Computed values

Q: What does HSE06 on r2SCAN geometries give for an O atom (bonded to 2 In, 1 Ga and 1 Zn; 2.52 Å from the defect) at interstitial H (charge -1; as H on metal; nearest metals Zn at 1.6 Å, In at 1.8 Å, Ga at 2.5 Å, Zn at 3.0 Å and In at 3.2 Å) in amorphous InGaZnO₄ quenched at 270 K/ps (remark: such values missed their lab check; a learned potential made the glass; usually not the lowest form at this charge)?
A: The quadrupole coupling C_Q of ¹⁷O is -2.42 MHz.